Calculated properties

Q: What does DFT (PBEsol) give for the band of the Si-O stretch of OH bonded to Si (mixed with the bend of OH bonded to Si; motion of the slab's own bonds; the lower in wavenumber of 2 such; one mode per cell) at the reacting site after the step O-H* + MoOCl4 → O-MoOCl3* + HCl on OH-terminated α-cristobalite SiO2(101) with 4.9 single Si-OH groups per nm² (cell area 1.6 nm²) (remark: not checked against measurements; the product may have lower forms; less sure, as it couples to atoms that were held; rough, from few k-points)?
A: The infrared band strength per cell, summed over the two in-plane axes is 630 km/mol.

Q: What does DFT (PBEsol) give for the band of the Ge-H stretch of GeH bonded to Ge and two Si (one mode per cell) at the reacting site after the step AsH3(g) → AsH2* + H* (at the two atoms of one dimer (bare Ge and bare Ge)) on H/Si(001)-(2×1) (fully covered apart from the reacting sites) (cell area 2.4 nm²) (remark: not checked against measurements; the product may have lower forms)?
A: The out-of-plane IR intensity per cell is 18 km/mol.